Simulation summary

MACE-MPA-0 (machine-learned potential) gives the (11-20) surface plane of indium aluminum nitride InAlN₂ [R3m] (5.0 Å slab) a surface energy γ of 1.50 J/m2. PBEsol gives the (001) surface of C54 TiGe2 [Fddd] (8.7 Å film) a DOS near E_F (about ±0.2 eV) of 0.929 states/eV per atom.